Within rev-vdW-DF2//r2SCAN+rVV10, the reaction Mo* + 2 Hacac(g) → Mo(acac)2(g) + H2(g) at the added Mo atom (originally bonded to 4 Mo) on Mo(110) with an adatom (1.75 nm² cell) (remark: not checked against measurements) is found to have an overall ΔE per removed atom of 1.09 eV. the gas-phase dissociative electron attachment e⁻ + Nb(OEt)2 → Nb(OEt)⁻ + OEt was studied in r2SCAN-D4//ωB97X-D3(BJ) (remark: not checked against measurements; a structure keeps a stray imaginary mode), where its Eth (thermochemical, 0 K) equals 4.44 eV. A Si interstitial (Si(i)) in tetragonal W5Si3 [#140] was studied in PBEsol + defect scattering theory (remark: not checked against measurements; spin-orbit coupling would change it; another form has nearly the same energy), where its Δρ0,avg/c in the dilute limit equals 88.5 μΩ cm per at.%. interstitial O at the Σ3 (111)[1-10] symmetric tilt grain boundary in CsCl-type RhAl (most stable site, one solute atom per 0.61 nm²) was studied in r2SCAN, where its closest O-Al separation at the solute atom equals 1.76 angstrom, its closest O-Rh separation at the solute atom equals 2.42 angstrom and its oxygen solute atomic volume from Voronoi analysis equals 11.2 Å3. Within LAK + Boltzmann transport with a constant mean free path, hexagonal AlTi4N3 [#194] (r2SCAN-relaxed structure) (remark: the same calculation in r2SCAN missed its lab check; a component's sign depends on the scattering that is assumed) is found to have an ordinary RH (B ∥ a, B → 0, 295 K) of 3.17 ×10⁻¹⁰ m³/C, an ordinary weak-field Hall coefficient at 295 K with the field along the c axis (negative for electron-like carriers) of -17.2 ×10⁻¹⁰ m³/C and a directional mean of the ordinary Hall coefficient for ωcτ ≪ 1 at 295 K (RH < 0 for electrons) of -3.60 ×10⁻¹⁰ m³/C. Within LDA, wurtzite AlN with 16.7% Mg and 16.7% Hf on the cation sublattice (zero pressure, one Al32Mg8Hf8N48 SQS, single-domain state) (remark: not checked against measurements) is found to have an e33 piezoelectric coefficient of 2.58 C/m2, an e31 piezoelectric coefficient of -0.73 C/m2, an e15 piezoelectric coefficient of -0.32 C/m2 and an effective piezoelectric stress coefficient e31,f of a clamped film of -2.25 C/m2. Within r2SCAN molecular dynamics, one impact of a neutral 25 eV Ar atom on chlorinated monoclinic HfO2(-111), with 2.3 terminal Cl and 6.9 bridging Cl per nm² (incident along the normal, aimed at a point 0.1 Å from the highest atom, which is Cl, on a line that passes 0.07 Å from Cl 2.1 Å above the top and 0.70 Å from Hf 0.2 Å below the top, slab at 0 K) (remark: not checked against measurements; one trajectory, not a mean) is found to have a number of the slab's bonds left broken (between the atoms that remain, after relaxing) of 4 and a number of new bonds in the slab (between the atoms that remain, after relaxing) of 3. Within harmonic transition-state theory on rev-vdW-DF2, the reaction Ir(acac)(CO)* → Ir(acac)* + CO* on Si-terminated IrSi(011) (axes b < a < c) (acac: acetylacetonate) (remark: this method missed its lab check on barriers; the barrier may be far too high, as the path may not begin at the reactant's lowest pose) is found to have a log₁₀ of the forward rate constant kf (s⁻¹) at 200 °C of -6.2, a log₁₀ of the forward rate constant kf (s⁻¹) at 300 °C of -2.5, a log₁₀ of the forward rate constant kf (s⁻¹) at 400 °C of 0.0 and a log10 of the reverse rate constant in s⁻¹ at 300 °C, per site at unit coverages of 5.5. Within r2SCAN+rVV10, EtNH2 adsorbed on hydroxylated α-Al2O3(0001), with 15.3 bridging OH per nm² (coverage 0.73 per nm², intact) is found to have a d_min(H···N) for O-H···N hydrogen bonds donated by the surface of 1.95 angstrom and a largest-magnitude change in N-H bond length on adsorption (signed) of 0.010 angstrom. The Ti_Al-O_i pair in cubic Al [#225] (108-site cell, d_pair = 2.04 Å, 3 host neighbors in common, CN(O–Al) = 3) was studied in r2SCAN, where its relaxation volume change ΔV_rel on pairing equals 1.6 Å3, its maximum displacement d_max of the host atoms equals 0.16 angstrom, its Ti Bader charge equals 1.05 e, its minimum Ti-Al distance equals 2.75 angstrom, its Ti off-site displacement equals 0.12 angstrom and its O Bader charge equals -1.77 e. An interstitial Sb atom (Sb(i)) in beta-Si3N4 (minimum-energy geometry along the jump path) was studied in PBEsol (remark: not checked against measurements), where its lowest of the three principal elastic dipole components, charge +1, Fermi level pinned to the VBM (positive = lattice dilation) equals 2.0 eV, its intermediate principal value of the elastic dipole tensor (positive = expansive) for charge state +1, Fermi level at the VBM equals 14.9 eV and its largest eigenvalue of the defect force-dipole tensor at charge +1, with the Fermi level at the valence band edge (positive when the defect expands the lattice) equals 14.9 eV. gaseous WOCl was studied in ωB97M-V//PBE0-D3(BJ), where its energy of the broken-symmetry doublet relative to the quartet equals 44.9 kJ/mol. Ga-site Mg (Mg(Ga)) in beta-Ga2O3 (lowest-energy structure taken separately for each charge) was studied in HSE06 (remark: the supercell may bias an open shell's anisotropy; not checked against measurements), where its lowest of the three principal elastic dipole components, charge +1, Fermi level pinned to the VBM (positive = lattice dilation) equals 1.8 eV, its intermediate principal value of the elastic dipole tensor (positive = expansive) for charge state +1, Fermi level at the VBM equals 7.4 eV and its largest eigenvalue of the defect force-dipole tensor at charge +1, with the Fermi level at the valence band edge (positive when the defect expands the lattice) equals 8.9 eV. Within RPBE//rev-vdW-DF2, CH2CH(CH2)O on Ir(111) (remark: the same calculation in rev-vdW-DF2 missed its lab check) is found to have a reaction energy to form it from the gases CH4, H2O and H2 of 4.05 eV. Within PBE0-D3(BJ)//ωB97X-D3(BJ), the gas-phase dissociative electron attachment e⁻ + Hguan → CH3CHNHC(N(CH3)2)NCH(CH3)2 + CH3⁻ (parent molecule: N,N'-diisopropyl-N'',N''-dimethylguanidine) (remark: not checked against measurements) is found to have an Eth (thermochemical, 0 K) of 3.41 eV. Within r2SCAN, a free-standing [100] NW (diameter 0.6 nm) of tetragonal CuAl2 [#140] (12 atoms per unit cell, composition Al8Cu4, T = 300 K, transport along the wire axis, projected onto atomic spheres) (remark: partly reconstructed from the ideal cut) is found to have a proportion of the total ballistic conductance G_bal on atoms with reduced coordination of 88.0 %. Within ωB97M-V//PBE0-D3(BJ), the gas-phase reaction CoBr2 + SiH4 → CoHBr + SiH3Br (remark: not checked against measurements) is found to have a ΔH(298 K) of reaction of 85.6 kJ/mol, a Gibbs free energy of reaction at 298 K and 1 bar of 79 kJ/mol, a Gibbs free energy of reaction at 500 K and 1 bar of 72 kJ/mol and a Gibbs free energy of reaction at 700 K and 1 bar of 65 kJ/mol. Within DD-RSH-CAM, Ir on B's site in h-BN [P63/mmc] is found to have a nearest-neighbor Ir-N distance (charge state +2) of 1.84 angstrom, an Ir off-site displacement, q = +2 of 1.10 angstrom, a nearest-neighbor Ir-N distance (charge state +1) of 1.87 angstrom, an Ir off-site displacement, q = +1 of 1.13 angstrom, a nearest-neighbor Ir-N distance (charge state 0) of 1.93 angstrom and an Ir off-site displacement, q = 0 of 1.23 angstrom. The reaction Y(acac)* + F* + Hacac(g) → Y(acac)2* + HF(g) at a top Y atom (originally bonded to 8 F) on YF3(010) (1.66 nm² cell) was studied in rev-vdW-DF2//r2SCAN+rVV10 (remark: not checked against measurements; a state may be metastable), where its reaction energy of ligand uptake equals 0.19 eV. anatase TiO2 with 2 Y for Ti and 1 O vacancy in 16 formula units (lowest arrangement found, stress-free) was studied in HSE06 on r2SCAN+rVV10 geometries (remark: the same calculation in r2SCAN+rVV10 missed its lab check; the rutile cell is partly reconstructed; the rutile cell can't hold a distortion that may lower it; the anatase cell is probably only metastable; these methods wrongly put other TiO2 phases below rutile), where its total energy with respect to the rutile phase equals -77.3 meV per formula unit. Within r2SCAN+rVV10, the etch reaction CuCl2(s) + 2 NMe3(g) → CuCl2(NMe3)2(g) of CuCl2 (bulk) [C2/m] is found to have an overall ΔE per removed atom of -0.48 eV. cubic MgCu2 [#227] (monocrystalline with (111) top facet, current flow in the plane of that facet and normal to [10-1], zero surface specularity) was studied in r2SCAN + a Boltzmann size-effect model (remark: not checked against measurements; its bulk resistivity comes from a calculation that missed its lab check), where its ρ_film (5 nm, 295 K) equals 9.68 micro-ohm cm, its ρ_film (10 nm, 295 K) equals 7.33 micro-ohm cm and its ρ_film (20 nm, 295 K) equals 6.00 micro-ohm cm. the oxidation of the Ge–Ge bond in the germanium cluster model GeH2(OH)–GeH3 by HO2⁻ in aqueous solution (microsolvated by 3 additional waters, 1 mol/L etchant, concerted oxidation) was studied in ωB97M-V/SMD//B3LYP-D4 (remark: this method missed its lab check), where its electronic energy of the pre-reaction complex with respect to the separated reactants equals -40.4 kJ/mol, its electronic energy of the transition state relative to the separated reactants (2 Ge-O bonds form, Ge-Ge breaks, O-O breaks and H transfer) equals 32.5 kJ/mol and its ΔE_elec of the product complex vs. separated reactants equals -409.4 kJ/mol. a freestanding (011)-oriented Hf0.5Zr0.5O2 thin film 8 cation layers thick, cut from the ferroelectric orthorhombic Pca2_1 phase (polar axis: c, ordering: alternate Hf and Zr planes, cell area: 37 Å², adsorbed per face: 1 H2O/cell, positive-to-negative face transfer: 1 H⁺/cell) was studied in r2SCAN+rVV10 (remark: the same calculation in HSE06 missed its lab check; sensitive to the arrangement of H; the k-mesh can miss a band edge), where its bulk-based ionization potential (IP) of the positive polar face equals 7.40 eV and its depth of the bulk valence band maximum below the vacuum level of the negative polar face equals 7.13 eV.